Simulation summary

compound & symmetry & case & theory & remark & result \\
\hline
RuZn4 & I4/m & - & DFT-r2SCAN & - & energy of formation -0.09 eV/atom \\
Ge3N4 & P31c & Mn on Ge's site & the study of a defect (r2SCAN, along one configuration coordinate) & - & width of the defect's emission band at half its height, at 300 K 0.55 eV; defect's Huang-Rhys factor 8.7 \\
zincite (ZnO) & - & - & an optimally tuned hybrid (PBE-based, with a spin-orbit correction) & - & calculated excess of the least direct gap over the band gap, by the optimally tuned hybrid 0.00 eV \\
B1 Rh2 Zn2 & Cmcm, no. 63 & - & DFT-r2SCAN & - & shear modulus 70 GPa; Young's modulus 186 GPa \\
Ge2 Re1 & C2/m, no. 12 & - & DFT-r2SCAN & - & net moment 0.00 μB/atom \\
LiHf4N5 & I4/m & (001) surface & r2SCAN+rVV10 & - & work function 2.28 eV \\
MoAlSi & P3212 & - & DFT-r2SCAN & - & shear modulus 132 GPa; Young's modulus 322 GPa \\
Ag1 Ca1 Li2(112) & Pnna, no. 52 & - & DFT-r2SCAN & - & surface energy 0.57 J/m2 \\
TeSO4 & Cc & - & DFT-HSE06 & - & static permittivity 15.7 \\
Ru3AuAl4 & Pmmm & - & DFT-r2SCAN & - & density 9.19 g/cm³; energy above competing phases -4 meV/atom; cohesive energy 5.31 eV/atom; states at Fermi level 0.19 per eV per atom \\
β-TaON & P2$_{1}$/c, no. 14 & $\mathrm{O_{i}}$ & r2SCAN, against HSE06's band edges & - & defect's donor level, below the conduction-band bottom 1.15 eV; defect's acceptor level, above the valence-band top 1.97 eV; defect's deepest level, from the nearer band edge 1.15 eV \\
Bi1 Br1 Se1 & Pnma, no. 62 & - & r2SCAN+rVV10 & - & volume 29.9 Å³/atom \\
Fe1 Mn1 Si2(010) & P2$_{1}$, no. 4 & - & PET-MAD, on structures that it relaxed and DFT didn't & on the MnSi side of (010), nearest to Mn & barrier to splitting adsorbed NH3 by a learned potential, which relaxed the structures 1.34 eV; transition-state energy for splitting NH3 by a learned potential, which relaxed the structures -0.07 eV \\
Mn1 P1 Se3 & C2/m, no. 12 & neutral $\mathrm{V_{Mn}}$, Mn-rich & r2SCAN+rVV10 & - & defect formation energy 2.88 eV \\
Cu2 Se1 Sn1 Te3 Zn1 & Cm, no. 8 & - & DFT-r2SCAN & - & density 5.90 g/cm³; cohesive energy 3.04 eV/atom \\
NdLu2Ni9 & R-3m & - & DFT-r2SCAN & - & volume 14.0 Å³/atom \\
Ca1 Pd1 Zn1(201) & Pnma, no. 62 & - & DFT-r2SCAN & - & surface energy 0.96 J/m2 \\
C2 Hf1 Zr3 & P$\bar{3}$m1, no. 164 & - & r2SCAN, for its lowest face & - & surface energy 1.41 J/m²; work function 3.85 eV \\
Al1 In7 La24 O48 & Cm, no. 8 & - & r2SCANh & - & calculated band gap with spin-orbit coupling 4.22 eV; density 6.29 g/cm³; energy above competing phases 32 meV/atom \\
K2SnP2 & Ibam & interstitial Cl & the study of a defect in DD-RSH-CAM (with r2SCAN+rVV10's lattice and size correction) & - & defect's donor level by DD-RSH-CAM, below the conduction-band bottom 1.38 eV; defect's acceptor level by DD-RSH-CAM, above the valence-band top 1.35 eV; defect's deepest level by DD-RSH-CAM, from the nearer band edge 1.35 eV \\
Cl9 Cs3 In2 & R$\bar{3}$c, no. 167 & - & derived from HSE06, and from the study of self-trapping (r2SCAN, with the carrier's self-interaction removed), with any spin-orbit correction & - & calculated band gap, with any spin-orbit shift, less the depth of the self-trapped hole's level 2.21 eV \\
Pt1 Sc1 Si2(100) & Pnma, no. 62 & slab: large & DFT-r2SCAN & - & adsorption energy of O by r2SCAN -2.09 eV \\
Cd1 P4 Si2 Zn1 & I$\bar{4}$, no. 82 & - & DFT-r2SCAN & - & bulk modulus 88 GPa \\
Hg1 Mg4 S5 & Cmc2$_{1}$, no. 36 & - & DFT-HSE06 & - & calculated least direct gap 3.38 eV; calculated band gap with spin-orbit coupling 3.36 eV \\